Simulation summary

PBEsol run on WTeO₆ (#225) (remark: doubtful) finished: theoretical band gap = 1.61 eV
PBEsol run on Zr5C2N3 (R-3m) finished: theoretical band gap = 0.00 eV
r2SCAN+rVV10 run on disilicon dinitride oxide (#36), -2% uniaxial strain along [100] finished: theoretical band gap = 5.68 eV
r2SCAN run on Co₂Ni₂Cu (#166) finished: theoretical band gap = 0.00 eV
B3LYP run on γ-copper monobromide (#216) finished: theoretical band gap = 2.55 eV [experiment: band gap 2.94 eV (cubic, 293 K)]
PBEsol run on Cd2SSe (Pmn21) finished: theoretical band gap = 0.78 eV
PBE run on monoclinic Cr₃Te₄, spins alternating (010) planes finished: theoretical band gap = 0.00 eV
PBE run on ordered In₀.₂Al₀.₈ (#166) finished: theoretical band gap = 0.00 eV
GW (G0W0@PBE) run on Li₂BiSbO₆ (#146) finished: theoretical band gap = 2.20 eV
vdW-DF-cx run on V3Mn3Ga2N2 (P-4m2), -1.5% biaxial strain in the (110) plane finished: theoretical band gap = 0.00 eV
WC run on Na₂HgO₂ (#139), +2.4% biaxial strain in the (001) plane finished: theoretical band gap = 1.68 eV
SCAN run on ZrNbS₃Te (#156), on the lattice of ZrReS3Te finished: theoretical band gap = 0.00 eV
PBE run on ScCuOTe (#25), +3% biaxial strain in the (001) plane finished: theoretical band gap = 0.00 eV
GW (G0W0@LDA) run on zirconium(IV) silicate (#216) finished: theoretical band gap = 7.28 eV [experiment: ZrSiO4 (phase not stated): band gap 6.5 eV (approximate)]
GW (G0W0@PBE) run on SrPbZrTiO₆ (#99) finished: theoretical band gap = 3.45 eV
HSE06@PBE run on tin monocarbide (#186) finished: theoretical band gap = 1.43 eV
HSE06@PBE run on SnWO₅ (#9), at 2 GPa finished: theoretical band gap = 3.43 eV
PBE run on CsNaHI (P4mm) finished: theoretical band gap = 3.06 eV
GW (G0W0@PBEsol) run on ordered InGa₀.₅Al₀.₅O₃ (#146) finished: theoretical band gap = 3.73 eV
PBEsol run on Ta₂WPtSi₄ (#6), -1.5% uniaxial strain along [010] finished: theoretical band gap = 0.00 eV
LAK run on monoclinic barium bismuth oxide (#12) finished: theoretical band gap = 0.29 eV
HSEsol run on TiGeO₄ (#65) finished: theoretical band gap = 2.79 eV
B3LYP run on ordered Ta₀.₂₅Nb₀.₇₅As₀.₅P₀.₅ (#8) finished: theoretical band gap = 0.00 eV
PBE0 run on Cd₆SSe₅ (#146) finished: theoretical band gap = 2.35 eV
vdW-DF run on ordered In₀.₇₅Ga₀.₂₅Te (#97), +0.75% biaxial strain in the (001) plane finished: theoretical band gap = 0.66 eV
BLYP run on SiGeP₂O (#4), +1.5% biaxial strain in the (010) plane, other dimensions held finished: theoretical band gap = 1.42 eV
optB86b-vdW run on aluminium monoxycarbide (#187) finished: theoretical band gap = 1.73 eV
WC run on ordered InGa₀.₅Al₀.₅S₃ (#187), at 3 GPa finished: theoretical band gap = 0.30 eV
HSE06 run on wurtzite AlN (P63mc), at 2.5 GPa finished: theoretical band gap = 5.67 eV [experiment: AlN (P63mc) at ambient pressure: band gap 6.02 eV]
vdW-DF-C09 run on brucite-type H₂NiO₂ finished: theoretical band gap = 0.84 eV [experiment: optical gap 3.7 eV (approximate, p-type, discharged electrode material, optical absorption)]
SCAN run on InSbTe₃ (#71), at 2 GPa finished: theoretical band gap = 0.00 eV
GLLB-SC run on CaCdBr4 (P2/m) finished: theoretical band gap = 5.09 eV